Simulation summary

When unstrained GaAs (cubic, F-43m) is measured, the bulk modulus is 75 GPa. When gallium monoarsenide (P6_3mc) (in the InAs lattice) is calculated with PBEsol, the compression modulus is 23 GPa.
When MnFeNi2 (C2/m) is calculated with MEAM (force field) (remark: not the ground state), the compression modulus is 174 GPa.
When PbSi5Ge6 (Cm) is calculated with SevenNet-l3i5 (machine-learned potential), the compression modulus is 65 GPa.
We ran PET-OMat-S (machine-learned potential) on NbWAs2P2 (Cm) and found that its compression modulus is 141 GPa.
We ran PBEsol on Sc2GaAlO6 (P-6m2) and found that its compression modulus is 201 GPa.
When InAl2As3 (P3m1) is calculated with PBEsol, the compression modulus is 66 GPa.
We ran r2SCAN on In3P2As (P3m1) and found that its compression modulus is 65 GPa.
We ran PET-OMat-S (machine-learned potential) on Mn2CO (R-3m) and found that its compression modulus is 112 GPa.
When Co3Ni2Ag (P-3m1) is calculated with EAM (force field), the compression modulus is 141 GPa.
When Cd3Hg3S5Se (P3m1) is calculated with PET-OMAD-S (machine-learned potential), the compression modulus is 57 GPa.
We ran GFN1-xTB (tight binding) on V4MoN5 (R-3m) (remark: doubtful: it relaxed to a cell whose proportions differ from the given one's by over 8%) and found that its compression modulus is 181 GPa.
We ran PET-OMat-S (machine-learned potential) on Pb2Si3C5 (P3m1) and found that its compression modulus is 141 GPa.